Calculated properties

CoSc2O4 in Fd-3m by r2SCAN+U+rVV10 => ρ_calc 4.26 g cm⁻³, E_compound − E_competing phases 43 meV atom⁻¹
Ag4SnGe3P4H12I8Br4 in P1 by HSE06 => ρ_calc 3.68 g cm⁻³, E_compound − E_competing phases -1 meV atom⁻¹